Computed values

Task: estimate the PBEsol result for Ba₂TiSnO₆ [P4/mmm, #123] (+1% (001) biaxial strain, out-of-plane dimension fixed).
Answer: strain-induced change in total energy 2.838 meV/atom and direction-averaged in-plane stress σ_ip (positive for tension) 3.658 GPa

Q: What does PBE give for Cd₂TiGeO₆ [R3, #146] (biaxially strained by -2% in the (0001) plane)?
A: The strain-induced change in total energy is 10.37 meV/atom and the direction-averaged in-plane stress σ_ip (positive for tension) is -6.793 GPa.

Task: estimate the SevenNet-0 (machine-learned potential) result for Cd₅SSe₂Te₂ [R3m, #160] (uniaxial strain ε = -1% along [0001]).
Answer: strain-induced change in total energy 0.428 meV/atom and uniaxial stress σ (positive in tension) -0.429 GPa

Task: estimate the SevenNet-0 (machine-learned potential) result for molybdenum digermanide (MoGe₂) [Pnma, #62] (biaxially strained by +1.5% in the (001) plane).
Answer: strain-induced change in total energy 5.601 meV/atom and direction-averaged in-plane stress σ_ip (positive for tension) 3.725 GPa